Simulation summary

When TaS4 [C2/c, no. 15] is calculated with r2SCAN+rVV10, the energy above hull is 67 meV/atom, the cohesive energy is 4.83 eV/atom, the density is 4.60 g/cm³ and the formation energy with spin-orbit coupling is -0.699 eV/atom.
When LaCo3O6 [C2/m, no. 12] is calculated with r2SCAN+U, the highest phonon frequency is 700 cm-1, the highest longitudinal phonon frequency at gamma is 700 cm-1, the mean phonon frequency is 422 cm-1, the Debye temperature of the mean phonon frequency is 810 K, the widest phonon gap is 12 cm-1 and the zero point energy is 78.5 meV/atom.
We ran HSE06 + spin-orbit coupling on CB electrons in strontium zincate (SrZnO2) [Pna2_1, no. 33] and found that its Seebeck coefficient at 300 K (doping 1e+18 per cm³) is -364 μV/K, its Seebeck coefficient at 300 K (doping 1e+19 per cm³) is -177 μV/K and its Seebeck coefficient at 300 K (doping 1e+20 per cm³) is -52 μV/K.
When Ga2Se2S [Cc, no. 9] (absolute temperature 300 K) is calculated with r2SCAN meta-GGA, the lattice thermal conductivity within one 100 nm grain (a) is 3.4 W/(m K), the lattice thermal conductivity within one 100 nm grain (b) is 2.8 W/(m K) and the lattice thermal conductivity within one 100 nm grain (c) is 4.3 W/(m K).
We ran r2SCAN meta-GGA on LiLa2HO3 [Immm, no. 71] and found that its rms displacement along one axis at 298 K (Li) is 0.133 Å, its rms displacement along one axis at 298 K (La) is 0.069 Å, its rms displacement along one axis at 298 K (O) is 0.090 Å and its rms displacement along one axis at 298 K (H) is 0.144 Å.
We ran r2SCAN meta-GGA on L12 Pt3In [Pm-3m] and found that its mean on site force constant (Pt) is 144 N/m and its mean on site force constant (In) is 139 N/m.
When ZnGaAsS [R3m, no. 160] is calculated with HSE06 + spin-orbit coupling, the undoped Seebeck coefficient (900 K) is -502 μV/K.
We ran r2SCAN meta-GGA on Sr4Zn6F19 [I23] and found that its mean phonon frequency (Sr) is 121 cm-1, its mean phonon frequency (Zn) is 174 cm-1 and its mean phonon frequency (F) is 245 cm-1.
When Tl2Zn(H2P2O7)2·2H2O [P-1] is calculated with r2SCAN meta-GGA (remark: without LO-TO splitting), the highest zone-center phonon frequency is 3420 cm⁻¹.
When Ce2MnN3 [Immm, no. 71] is calculated with r2SCAN meta-GGA, the mean phonon frequency (Ce) is 148 cm-1, the mean phonon frequency (Mn) is 267 cm-1 and the mean phonon frequency (N) is 405 cm-1.
When Sr4GeTe5 [I4, no. 79] is calculated with r2SCAN meta-GGA, the powder d is 20.9 pm/V, the largest d with pump and harmonic polarised alike is 33.2 pm/V and the Miller ratio is 0.110 pm/V.
We ran r2SCAN meta-GGA on MgInGaS4 [I-4] (at 600 K) and found that its frequency below which heat is carried (50%) is 41 cm-1 and its frequency below which heat is carried (90%) is 98 cm-1.